First-principles data

According to r2SCAN meta-GGA, neutral N in an interstitial position in Cu3Au-type ScPt3 (32-atom cell, Pt-rich) (remark: doubtful: it includes the strain energy of another functional's geometry) has a defect formation energy of 1.9 eV.